DFT results

Compound	Case	Functional	Remark	⁶⁹Ga isotropic hyperfine coupling [MHz]	Ga-69 dipolar hyperfine constant A_dip (A∥ = A_iso + 2A_dip) [MHz]
GaN	Mn–Ca defect pair (MnGa–CaGa), charge -1, spin 2, about Cs symmetry, nucleus: Ga with 4 N at 1.92 to 1.96 Å, 3.21 Å from the atom with the most spin, mean of 2 alike	HSE06	the isotropic part lacks core polarization	14.3	0.99